Calculated properties

Q: What does r2SCAN give for FeMnSi4 (P4/mmm)?
A: The formation energy is -0.2 eV atom⁻¹.

Task: estimate the r2SCAN result for CuSrLiO2 (Cm).
Answer: formation energy -1.9 eV atom⁻¹